{"formula": "trigonal Pt7Ni2", "sg": "#162", "case": "under 5 GPa pressure", "xc": "HSE06 hybrid DFT", "volume [Å³ per atom]": 14.3}
{"formula": "KLi2Sb", "sg": "R-3m", "xc": "PET-OMAD-S+D3(BJ) (machine-learned potential)", "volume [Å³ per atom]": 24.4}